First-principles data

formula & case & theory & remark & result \\
\hline
bare Al(111) & ordered monolayer of the phosphonic acid C10H6F17O3P (R-PO(OH)2 → RPO3* + H2, R = 1H,1H,2H,2H-perfluorodecyl) & rev-vdW-DF2 & not checked against measurements; a thicker slab binds a little more weakly; a small difference, which magnifies errors & reaction energy per added molecule (on going from 2.42 to 2.90 per nm², negative if favourable) -4.2 eV; reaction energy per added molecule (on going from 2.90 to 3.63 per nm², negative if favourable) -3.6 eV \\
a-SiO$_2$ (4.1 OH/nm²) & surface O atom (bonded to Si, and to Zr of the adsorbate; 0.2 Å below the adsorbate-free surface's top heavy atom; one of 3 alike) beside the adsorbed product of the step O-H* + (O)2Zr(NMe2)2* → (O)3Zr(NMe2)* + HNMe2 (earlier: Zr(NMe2)4 binds at O-H and loses NMe2 as HNMe2, then the grafted group loses NMe2 as HNMe2 to another O-H), surface coverage 0.69 nm⁻² & r2SCAN on r2SCAN+rVV10 geometries & one small patch, and a learned potential made the glass; the surface is metastable, as it has a lower form; the product may have lower forms & Bader charge of O (ground state) -1.50 e; Bader charge of O (with the core hole, counting its charge) -0.85 e; range of the initial-state O 1s shifts over the like atoms (highest less lowest) 0.22 eV \\